DFT results

With r²SCAN, we obtain for a (20-1) slab of Cl24 Li6 Pb8 Tl1 (C2) (remark: perhaps lowered by a distortion) a surface energy of 0.2 J/m². Calculations on Ti5Ta4Sn4C6 (P3m1) with GGA-PBEsol yield a density of 9.37 g/cm³, an energy above competing phases of -8 meV/atom and a states at Fermi level of 0.52 per eV per atom. Calculations on N3 Nb2 Ta1 (P-6) with r²SCAN yield a magnetic moment of 0.0 μB per atom. Calculations on Pd1 Ru1 Sb1 Te3 (Pm) with r2SCAN+rVV10 yield a shear modulus of 47 GPa and a Young's modulus of 121 GPa. Calculations on titanium dioxide (Fd-3m) with HSE yield a magnetic moment of 0.0 μB per atom. Calculations on Be1 C1 N2 (P6<sub>3</sub>cm) with r²SCAN yield a bulk modulus of 201 GPa. With r²SCAN, we obtain for Ir4 Ni8 O32 Pd1 Pt3 (P2) a bulk modulus of 187 GPa. With r²SCAN, we obtain for Au4 Ba1 K2 (Pmma) a formation energy of -0.5 eV per atom. With r2SCAN+U, we obtain for a neutral O vacancy in CoScAlO4 (P2/m) a change of the net moment by a vacancy of 0.00 μB. Calculations on a (001) slab of Mg22 Sn1 Te24 (P-42m) with r2SCAN+rVV10 yield a surface energy of 0.5 J/m². With r²SCAN, we obtain for the (101) surface of NiGe2 (P4/mbm) (no spin) a surface energy of 0.9 J/m². Calculations on Ba7 Hg1 O28 Sr6 (P1) with r²SCAN yield an electronic permittivity by r2SCAN of 3.46. Calculations on Cu1 N1 S1 Th1 (R-3m) (element: Cu, temperature: 600, vacancies: 0) with PET-MAD corrected by r2SCAN, by classical dynamics yield a log tracer diffusion coefficient of Cu (or its upper limit) at 600 K in the perfect crystal of -7.72 log₁₀ of cm²/s, a log10 of Cu's ionic conductivity (or its upper limit) at 600 K in the perfect crystal, in dynamics under a potential corrected by DFT of -2.89 S/cm and an activation energy of Cu's diffusion in the perfect crystal, in dynamics under a potential corrected by DFT of 0.64 eV. Calculations on Se1 Si4 Zr3 (I-4m2) with r²SCAN yield a mean surface energy of the equilibrium shape of 0.59 J/m², a share of the equilibrium shape on its main form of face of 74 %, a flatness of the equilibrium shape of 5.76, an elongation of the equilibrium shape of 1, a sphericity of the equilibrium shape of 0.59 and a formation energy of a 5 nm particle of -0.801 eV per atom. With r²SCAN, we obtain for HgZrO3 (Pnma) a density of 8.63 g/cm³, an energy above competing phases of 114 meV/atom and a cohesive energy of 5.23 eV/atom. Calculations on Ge6 In1 Se8 (R-3) with r2SCAN+rVV10 yield a shear modulus of 14 GPa and a Young's modulus of 35 GPa.